Computed values

Zr$_7$Bi in Fm$\bar{3}$m
functional: r2SCAN meta-GGA
interband ε$_2$ at 0.5 eV: 100
interband ε$_2$ at 0.75 eV: 60
interband ε$_2$ at 1 eV: 30
interband ε$_2$ at 1.25 eV: 22
interband ε$_2$ at 1.5 eV: 22
interband ε$_2$ at 2 eV: 20

Ba$_2$Sr$_4$Sb$_3$F$_2$ in I4/mmm
functional: r²SCAN+rVV10
interband ε$_2$ at 0.5 eV: 2.3
interband ε$_2$ at 0.75 eV: 2.9
interband ε$_2$ at 1 eV: 6.4
interband ε$_2$ at 1.25 eV: 2.0
interband ε$_2$ at 1.5 eV: 1.7
interband ε$_2$ at 2 eV: 2.0

Sr2Au2Al in Fdd2
functional: r2SCAN meta-GGA
interband ε$_2$ at 3 eV: 4.0
interband ε$_2$ at 5 eV: 4.3

Ni$_2$RhSn$_4$ in R$\bar{3}$m
functional: r2SCAN meta-GGA
interband ε$_2$ at 0.5 eV: 45
interband ε$_2$ at 0.75 eV: 39
interband ε$_2$ at 1 eV: 21
interband ε$_2$ at 1.25 eV: 20
interband ε$_2$ at 1.5 eV: 16
interband ε$_2$ at 2 eV: 18

Zr$_6$Ge$_2$Si in P$\bar{6}$2m
functional: r2SCAN meta-GGA
interband ε$_2$ at 0.5 eV: 45
interband ε$_2$ at 0.75 eV: 24
interband ε$_2$ at 1 eV: 22
interband ε$_2$ at 1.25 eV: 30
interband ε$_2$ at 1.5 eV: 35
interband ε$_2$ at 2 eV: 22

Sr$_2$Pd$_4$GaSi$_3$ in P$\bar{4}$m2
functional: r2SCAN meta-GGA
interband ε$_2$ at 0.5 eV: 84
interband ε$_2$ at 0.75 eV: 52
interband ε$_2$ at 1 eV: 36
interband ε$_2$ at 1.25 eV: 22
interband ε$_2$ at 1.5 eV: 17
interband ε$_2$ at 2 eV: 12

LiNiCo$_2$F$_8$ in Cmmm
functional: r²SCAN+U
interband ε$_2$ at 0.5 eV: 0.00
interband ε$_2$ at 0.75 eV: 0.00
interband ε$_2$ at 1 eV: 0.00
interband ε$_2$ at 1.25 eV: 0.01
interband ε$_2$ at 1.5 eV: 0.09
interband ε$_2$ at 2 eV: 0.32

YMg11Pd in C2/m
functional: r2SCAN meta-GGA
interband ε$_2$ at 3 eV: 7.4
interband ε$_2$ at 5 eV: 2.0

ZrNi$_5$Al$_2$ in I4/mmm
functional: r2SCAN meta-GGA
interband ε$_2$ at 0.5 eV: 36
interband ε$_2$ at 0.75 eV: 34
interband ε$_2$ at 1 eV: 33
interband ε$_2$ at 1.25 eV: 23
interband ε$_2$ at 1.5 eV: 28
interband ε$_2$ at 2 eV: 32

Sc$_3$Cu$_7$Zn$_2$ in R$\bar{3}$m
functional: r2SCAN meta-GGA
interband ε$_2$ at 3 eV: 9.8
interband ε$_2$ at 5 eV: 6.1

CsCo$_2$As$_2$ in I4/mmm
functional: r2SCAN meta-GGA
interband ε$_2$ at 3 eV: 5.2
interband ε$_2$ at 5 eV: 5.6

CaZrAs in P4/nmm
functional: r2SCAN meta-GGA
interband ε$_2$ at 0.5 eV: 0.35
interband ε$_2$ at 0.75 eV: 4.9
interband ε$_2$ at 1 eV: 11
interband ε$_2$ at 1.25 eV: 11
interband ε$_2$ at 1.5 eV: 15
interband ε$_2$ at 2 eV: 11

Ca$_3$LaZn$_4$ in P4/mmm
functional: r2SCAN meta-GGA
interband ε$_2$ at 0.5 eV: 86
interband ε$_2$ at 0.75 eV: 59
interband ε$_2$ at 1 eV: 26
interband ε$_2$ at 1.25 eV: 17
interband ε$_2$ at 1.5 eV: 15
interband ε$_2$ at 2 eV: 16

Sc6Ni2Pt in Immm
functional: r2SCAN meta-GGA
interband ε$_2$ at 0.5 eV: 63
interband ε$_2$ at 0.75 eV: 39
interband ε$_2$ at 1 eV: 27
interband ε$_2$ at 1.25 eV: 27
interband ε$_2$ at 1.5 eV: 27
interband ε$_2$ at 2 eV: 21

TaV$_2$Rh in Ama2
functional: r2SCAN meta-GGA
interband ε$_2$ at 0.5 eV: 99
interband ε$_2$ at 0.75 eV: 84
interband ε$_2$ at 1 eV: 52
interband ε$_2$ at 1.25 eV: 53
interband ε$_2$ at 1.5 eV: 56
interband ε$_2$ at 2 eV: 43

CaZn$_2$Al in Cmcm
functional: r2SCAN meta-GGA
interband ε$_2$ at 3 eV: 14
interband ε$_2$ at 5 eV: 3.4

Ba$_2$GaN in Pnma
functional: r²SCAN+rVV10
interband ε$_2$ at 3 eV: 5.8
interband ε$_2$ at 5 eV: 4.5

Dy$_{12}$Re$_5$C$_{15}$ in P$\bar{6}$2m
functional: r2SCAN meta-GGA
interband ε$_2$ at 3 eV: 11
interband ε$_2$ at 5 eV: 7.5

Ca$_2$Pd$_4$AuSn$_3$ in P$\bar{4}$m2
functional: r2SCAN meta-GGA
interband ε$_2$ at 3 eV: 6.3
interband ε$_2$ at 5 eV: 5.2

ordered LaIn$_{1.5}$Ga$_{0.5}$ in Pmm2
functional: r2SCAN meta-GGA
interband ε$_2$ at 3 eV: 14
interband ε$_2$ at 5 eV: 8.5

Mg$_4$Ni$_3$In$_8$ in P$\bar{4}$m2
functional: r2SCAN meta-GGA
interband ε$_2$ at 0.5 eV: 168
interband ε$_2$ at 0.75 eV: 79
interband ε$_2$ at 1 eV: 49
interband ε$_2$ at 1.25 eV: 32
interband ε$_2$ at 1.5 eV: 25
interband ε$_2$ at 2 eV: 16

NbFe$_2$Pt$_3$ in P4/mmm
functional: r2SCAN meta-GGA
interband ε$_2$ at 3 eV: 18
interband ε$_2$ at 5 eV: 8.2

CaNi$_4$Si$_6$ in I$\bar{4}$2m
functional: r2SCAN meta-GGA
interband ε$_2$ at 3 eV: 20
interband ε$_2$ at 5 eV: 9.6

Ca$_4$PtBi in C2/c
functional: r2SCAN meta-GGA
interband ε$_2$ at 3 eV: 7.8
interband ε$_2$ at 5 eV: 4.9

ScZnAl$_2$ in Ama2
functional: r2SCAN meta-GGA
interband ε$_2$ at 0.5 eV: 54
interband ε$_2$ at 0.75 eV: 40
interband ε$_2$ at 1 eV: 38
interband ε$_2$ at 1.25 eV: 30
interband ε$_2$ at 1.5 eV: 27
interband ε$_2$ at 2 eV: 27

BaMgZnIn2 in I-4m2
functional: r2SCAN meta-GGA
interband ε$_2$ at 0.5 eV: 33
interband ε$_2$ at 0.75 eV: 22
interband ε$_2$ at 1 eV: 19
interband ε$_2$ at 1.25 eV: 16
interband ε$_2$ at 1.5 eV: 13
interband ε$_2$ at 2 eV: 22

Zr$_2$FeCo in P4/mmm
functional: r2SCAN meta-GGA
interband ε$_2$ at 3 eV: 17
interband ε$_2$ at 5 eV: 12

CaRuIrAs$_2$ in I$\bar{4}$m2
functional: r2SCAN meta-GGA
interband ε$_2$ at 0.5 eV: 20
interband ε$_2$ at 0.75 eV: 24
interband ε$_2$ at 1 eV: 16
interband ε$_2$ at 1.25 eV: 13
interband ε$_2$ at 1.5 eV: 15
interband ε$_2$ at 2 eV: 16

AuZn$_2$ in Cmcm
functional: r2SCAN meta-GGA
interband ε$_2$ at 0.5 eV: 28
interband ε$_2$ at 0.75 eV: 22
interband ε$_2$ at 1 eV: 25
interband ε$_2$ at 1.25 eV: 31
interband ε$_2$ at 1.5 eV: 19
interband ε$_2$ at 2 eV: 17

SnBiP in C2/m
functional: r²SCAN+rVV10
interband ε$_2$ at 0.5 eV: 63
interband ε$_2$ at 0.75 eV: 44
interband ε$_2$ at 1 eV: 41
interband ε$_2$ at 1.25 eV: 37
interband ε$_2$ at 1.5 eV: 33
interband ε$_2$ at 2 eV: 22

Sr2Ir2Ga3 in C2/m
functional: r2SCAN meta-GGA
interband ε$_2$ at 3 eV: 9.7
interband ε$_2$ at 5 eV: 5.7

RhPd2Ag in R-3m
functional: r2SCAN meta-GGA
interband ε$_2$ at 3 eV: 12
interband ε$_2$ at 5 eV: 4.7